Calculated properties

When the H(i)× defect in Sn2Sb2Te5 [P-3m1] (36-atom supercell, elemental reference states) is calculated with r2SCAN+rVV10, the defect formation enthalpy ΔHf is 1.24 eV.
When the (11-20) surface plane of ordered ZnW0.5Mo0.5N2 [P-6m2] (5.8-Å-thick slab) is calculated with DFT-r2SCAN, the E_surf is 2.64 J/m^2.
We ran DFT-PBEsol on BaPd2P4 [I4/mmm] and found that its heat of formation is -0.73 eV atom⁻¹.
We ran DFT-r2SCAN on the Ge(Si) defect in UFe2CSi [Cmcm] (16.7% Ge doping) (remark: doubtful) and found that its density of states within about 0.4 eV of the Fermi energy is 0.834 states/eV per atom, its spin polarisation in the vicinity of the Fermi level is 24.21 %, its net spin magnetic moment per cell is 3.86 μB and its largest atomic spin magnetic moment is 1.670 μB.
We ran PET-OMat-S (machine-learned potential) on the Ge(Si) defect (3-fold site) in LaPtSi2 [C2/c] (site fraction 1/16) and found that its substitution energy is 0.01 eV.
We ran DFT-PBEsol on the (100) surface plane of Au3In4Sn2 [I-4m2] (7.0-Å-thick slab) (remark: doubtful: the cell's symmetry or starting geometry may have kept it from a lower structure) and found that its workfunction is 4.31 eV.
We ran PBEsol+SOC on the (100) surface of Ta2PtPd4 [C2/m] (8.9 Å film) and found that its theoretical band gap Eg is 0.00 eV.
When the (101) surface plane of La9Ga4 [I4/m] (9.3-Å-thick slab) is calculated with optB88-vdW, the density of states within about 0.2 eV of the Fermi energy is 1.166 states/eV per atom.